DFT results

Formula, Space group, Case, Theory, Remark, Fermi-contact hyperfine coupling a for silicon-29 [MHz], Anisotropic ²⁹Si hyperfine constant b (A∥ = a + 2b) [MHz]
diamond cubic Si, Fd-3m, "In on Si's site next to interstitial Fe, charge +1, spin 2, about Cs symmetry, nucleus: Si with 4 Si at 2.36 to 2.41 Å and 1 Fe at 2.83 Å, 2.83 Å from the atom with the most spin", PBEsol on HSE06 geometries, another electronic state than HSE06's; not a gapped ground state in this method; the isotropic part lacks core polarization, -3.19, 0.12